First-principles data

Q: What does r2SCAN give for tetragonal LaScPt2Zn (I-4m2, #119)?
A: The density is 10.19 g/cm3, the average nearest-neighbor distance ⟨d_NN⟩ is 2.786 Å, the lattice parameter a is 4.092 Å, the unit-cell parameter c is 12.44 Å and the mean distance d_avg of the 16 nearest atoms from the La site is 3.464 Å.

In experiments on unstrained NiSi2 (cubic, Fm-3m), the density is 4.83 g/cm³ (298 K).
Q: What does r2SCAN give for cubic NiSi2 (Fm-3m, #225) (+2.25% biaxial strain in the (110) plane)?
A: The density is 4.756 g/cm3, the average nearest-neighbor distance ⟨d_NN⟩ is 2.339 Å, the shortest Si–X distance (X in the first shell) is 2.339 Å, the maximum first-shell Si–neighbour separation r_max is 2.369 Å and the ε_⊥ (normal to the (110) plane) is -1.679 %.

Q: What does PBEsol give for orthorhombic CuAgSn8 (C222, #21)?
A: The density is 7.709 g/cm3, the average nearest-neighbor distance ⟨d_NN⟩ is 2.769 Å, the lattice parameter a is 6.448 Å, the lattice parameter b is 11.59 Å, the unit-cell parameter c is 6.463 Å and the mean distance d_avg of the 8 nearest atoms from the Cu site is 2.760 Å.

Task: estimate the r2SCAN result for orthorhombic ordered Zr0.25Ti0.75 (Cmcm, #63).
Answer: density 5.166 g/cm3, average nearest-neighbor distance ⟨d_NN⟩ 2.940 Å, lattice parameter a 6.059 Å, lattice parameter b 10.44 Å, unit-cell parameter c 4.772 Å and mean distance d_avg of the 12 nearest atoms from the Zr site 3.001 Å

Task: estimate the HSE06 result for rhombohedral Cs2K2BeBi2 (R3m, #160).
Answer: density 3.760 g/cm3, average nearest-neighbor distance ⟨d_NN⟩ 3.153 Å, lattice parameter a 6.304 Å, unit-cell parameter c 29.67 Å, mean nearest-neighbour (NN) distance of cesium for a coordination number of 11 4.160 Å and mean nearest-neighbour (NN) distance of potassium for a coordination number of 11 4.168 Å

Q: What does r2SCAN give for monoclinic Mg2ScAl3O8 (Cm, #8)?
A: The density is 3.939 g/cm3, the average nearest-neighbor distance ⟨d_NN⟩ is 1.925 Å, the lattice parameter a is 9.344 Å, the lattice parameter b is 2.833 Å, the unit-cell parameter c is 9.638 Å and the lattice angle β of the conventional cell is 90.94 °.

Q: What does r2SCAN give for rhombohedral Pb2Ge3 (R3m, #160)?
A: The density is 6.979 g/cm3, the average nearest-neighbor distance ⟨d_NN⟩ is 2.615 Å, the lattice parameter a is 4.388 Å, the unit-cell parameter c is 54.14 Å and the mean distance d_avg of the 4 nearest atoms from the Pb site is 2.755 Å.

Task: estimate the HSE06 result for monoclinic Fr2PI3Br2 (Cm, #8).
Answer: density 4.339 g/cm3, average nearest-neighbor distance ⟨d_NN⟩ 2.934 Å, lattice parameter a 10.55 Å, lattice parameter b 11.97 Å, unit-cell parameter c 8.087 Å and lattice angle β of the conventional cell 130.3 °